DFT results

Within HISS, F on O's site in amorphous In-Ga-Zn oxide (In:Ga:Zn = 3:2:1) (remark: a learned potential made the glass; not checked against measurements; some of the neutral vacancies are shallow in r2SCAN, and may ionise in a larger cell) is found to have a standard deviation over sites of the Fermi level, counted upwards from the conduction band minimum, at which the ion takes two electrons and parts into a neutral O vacancy and a distant ion (charge +1) of 0.19 eV.
Within PBEsol on rescaled r²SCAN geometries, a free-standing 0.22 nm thick (100) film of TaC (Fm-3m) (1 atomic layer) (remark: this method missed its lab check on elements' work functions) is found to have a work function Φ of 4.56 eV.
Within rev-vdW-DF2, the reaction Ru(chd)(CO)3* + O* → Ru(cyclo[CH2CHCHCHCHCH])(CO)3* + OH* on Ru(10-15) precovered with 5.9 O per nm² (1.69 nm² cell, chd: 1,3-cyclohexadiene) (remark: the layer rearranges into a higher form than its reference, and a lower one may exist; the search may have missed a lower arrangement of the layer) is found to have a transition-state C–H bond length for the bond being broken of 1.38 Å, a length of the forming H-O bond in the transition state of 1.26 Å, an imaginary frequency of the transition state (magnitude, rigid slab) of 1385 cm-1, a q_Bader(ads) at the TS of -1.42 e and a ZPVE correction to the forward barrier height of -0.18 eV.
the reactant complex of the gas-phase oxidative addition TaHCp2 + Si2H6 → TaH(SiH3)2Cp2 (triplet) was studied in ωB97X-D3(BJ), where its Si···Si separation for the bond broken by the reaction equals 2.33 Å, its Mayer BO for the Si-Si bond that undergoes cleavage equals 0.94, its r(Ta–Si) for the shorter of the bonds formed in the reaction equals 3.96 Å, its Mayer bond order of the shorter Ta-Si bond formed in the reaction equals 0.05, its r(Ta–Si) for the longer of the bonds formed in the reaction equals 4.14 Å and its MBO of the longer Ta–Si bond formed by the reaction equals 0.03.
Within rev-vdW-DF2, MoBr₄ adsorbed on a silicon-terminated Mo₃Si(110) slab precovered with 7.4 bromine atoms per nm² (slab area 1.35 × 10⁻¹⁴ cm² per cell) is found to have a length of the Mo–Br bond in the adsorbed state of 2.38 Å.
Within RPBE on rescaled r²SCAN geometries, a free-standing [0001] NW (diameter 1.07 nm) of hexagonal Ti (P6₃/mmc) (24 atoms/cell, 300 K, I ∥ wire axis) (remark: not checked against measurements; functionals differ widely on its moments) is found to have a ballistic conductance G with a rigid -0.2 eV shift of the Fermi level of 9.99 G₀, a ballistic conductance G with a rigid -0.1 eV shift of the Fermi level of 8.15 G₀, a ballistic conductance G with a rigid +0.1 eV shift of the Fermi level of 5.50 G₀ and a ballistic conductance G with a rigid +0.2 eV shift of the Fermi level of 9.76 G₀.
Within PBEsol on r²SCAN geometries, one impact of a neutral 25 eV Kr atom on p(2×2)-reconstructed Si(100) (initially bare, buckled dimers) after an uptake of 10.2 Cl atoms nm⁻² (θ_i = 0°, b = 1.55 Å from Cl at −0.7 Å and 1.81 Å from Cl at −1.9 Å relative to the top, T_slab = 0 K) (remark: not checked against measurements; one trajectory, not a mean) is found to have a net impact-induced energy change after slab relaxation, counting departed species at rest and taking the unimpacted slab plus free projectile as zero of 2.84 eV.
V_O–N complex near the a-Al₂O₃/a-InGaZnO₄ interface (6.6 Å into the a-InGaZnO₄ from interface 2) was studied in HISS (remark: one site in one model; a metastable level in HSE06; includes a wider rearrangement of the stack; its depth differs with its charge; the same calculation in HSE06 missed its lab check), where its (+1/0) charge transition level above the a-InGaZnO₄ VBM equals 2.46 eV.